Simulation summary

r2SCAN predicts that the (010) face of NiSi [No. 59] (6.5 Å film) has a specific surface energy of 1.77 J/m2. HSEsol gives TiO<sub>2</sub> [No. 152] a calculated largest gap near E<sub>F</sub> of 5.024 eV and a calculated E<sub>LUMO</sub> − E<sub>HOMO</sub> of 5.024 eV. When TiO2 (anatase, I41/amd) is measured, the band gap is 3.23 eV. PBE+D3(BJ) predicts that BiAsSe<sub>2</sub>Te [No. 160] has a hole effective mass m<sub>h</sub>* harmonically averaged over directions of 0.162 mₑ. PBEsol predicts that the (11-20) surface of AgAl [R-3m] (7.3 Å film) has a calculated energy gap of 0.00 eV. PBE gives InGa<sub>3</sub>Al<sub>2</sub>As<sub>2</sub>Sb<sub>4</sub> [No. 8] a ΔH<sub>f</sub> of -0.19 eV atom⁻¹. SevenNet-0 (machine-learned potential) gives F substituting for O (next to 4 Be) in Be3CuO4 [Amm2] (1 in 16) a ΔE<sub>sub</sub> of -1.39 eV. PET-MAD-S 1.6 (machine-learned potential) gives a substitutional Na impurity at the Sr site in SrB<sub>6</sub> [No. 221] (1 in 8) a ΔE<sub>sub</sub> of 2.65 eV. r2SCAN predicts that a substitutional Sb impurity at the Ge site in Si<sub>4</sub>C<sub>3</sub>Ge [No. 38] (1 in 4) has an a of 3.184 Å, a lattice constant b of 6.710 Å, a c lattice constant of 9.544 Å, a ⟨d<sub>NN</sub>⟩ (dopant site, 4-fold coordination) of 2.415 Å and a relative change in mean atomic volume of 1.179 %.